With MN15, we obtain for CsRbLi$_4$BiSb (Pmm2) (P = 2 GPa) a calculated E$_g$^dir of 2.068 eV.
With SevenNet-0 (machine-learned potential), we obtain for Zr$_3$Pb (Cmcm) (remark: doubtful; without LO-TO splitting) a maximum zone-center phonon frequency (no LO-TO splitting) of 139 1/cm.
Calculations on HfSeH$_2$ (R$\bar{3}$m) (-2% equibiaxial strain in (0001)) with r2SCAN+rVV10 yield a calculated E$_g$^dir of 1.187 eV.
With DFT-r2SCAN, we obtain for ordered Hf$_{0.5}$Zr$_{0.5}$SiO$_4$ (I$\bar{4}$) (+1.2% equibiaxial strain in (001)) a relative change in the (001) interplanar spacing of -1.066 %.
With DFT-PBEsol, we obtain for SrPdNiZn (R3m) (remark: without LO-TO splitting) a maximum zone-center phonon frequency (no LO-TO splitting) of 234 1/cm.
Calculations on Cd$_7$SeTe$_6$ (R3m) with DFT-PBEsol (remark: without LO-TO splitting) yield a maximum zone-center phonon frequency (no LO-TO splitting) of 183 1/cm.
With r2SCAN+SOC, we obtain for Au1 N1 Sr3 (Pm-3m, #221) an atomic volume of 27 A^3/atom.
With rSCAN, we obtain for Ca$_2$GeSe$_3$ (P$\bar{3}$m1) a calculated energy gap of 1.9 eV.